Calculated properties

mBEEF predicts that Sn<sub>2</sub>TiTe<sub>3</sub>Se<sub>3</sub> [P1] (remark: doubtful: it includes the strain energy of another functional's geometry) has an energy of mixing from Sn2TiSe6 and Sn2TiTe6 in the P-31m structure of 3.654 meV/atom. PBEsol+D3 predicts that a nanosheet of orthorhombic SiAs<sub>2</sub> [Pbam] (1 layer) has an electron affinity of 3.94 eV. HSE06 predicts that Mg<sub>3</sub>Y<sub>2</sub>Cu(10-10) [P6<sub>3</sub>/mmc] (15.2 Å film) has a density of states within about 0.2 eV of the Fermi level of 0.647 states/eV per atom. PBEsol gives a neutral As vacancy (next to 3 Ga and 1 In) in In<sub>3</sub>Ga<sub>3</sub>As<sub>2</sub>Sb<sub>4</sub> [Cm] (36-atom cell, from the pure elements) (remark: doubtful) a defect formation energy of 2.23 eV. rVV10 predicts that Ta<sub>3</sub>W<sub>3</sub>S<sub>6</sub>SbTe<sub>5</sub> [Cm] (far pair) has a density of states within about 0.4 eV of the Fermi level of 0.540 states/eV per atom. PBEsol+DMFT gives MgScIrNi(110) [F-43m] (4.4 Å film) a largest lasting moment of a d shell in the paramagnet of 0.095 μB, a largest instantaneous moment of a d shell of 0.953 μB and a mass enhancement of the quasiparticles of 1.178. PBEsol gives Br on the Se site (site 2 of 3) in HfSn<sub>3</sub>S<sub>5</sub>Se<sub>3</sub> [Cm] (1 in 6) a calculated widest gap near the Fermi level of 0.216 eV and a calculated gap between filled and empty levels of 0.000 eV. PBEsol predicts that LaFeSn<sub>3</sub>(100) [I4mm] (7.0 Å film) has a net moment of 0.37 μB/atom. SCAN+rVV10 predicts that a neutral Co vacancy (site 3 of 4) in ordered CoGe<sub>0.5</sub>Si<sub>0.5</sub> [R3] (32-atom cell) has a calculated gap between filled and empty levels of 0.000 eV. AM05 predicts that ScIr2Ga4 [R-3m] has a density of states within about 0.4 eV of the Fermi level of 0.458 states/eV per atom. r2SCAN+rVV10 predicts that ZnMoF<sub>6</sub> [C2/m] (remark: doubtful) has a hole mass (harmonic mean over directions) of 6.282 m_e. optPBE-vdW gives ZrNbMn<sub>2</sub>(110) [P4/mmm] (6.5 Å film) a density of states within about 0.2 eV of the Fermi level of 1.146 states/eV per atom, a spin polarisation near the Fermi level of -44.21 % and a largest spin moment on one atom of 1.895 μB.